Calculated properties

## BeNH (Pmn2_1, no. 31)
r2SCAN results
ρ: 1.55 g/cm3
cohesive energy (E_coh): 4.45 eV atom⁻¹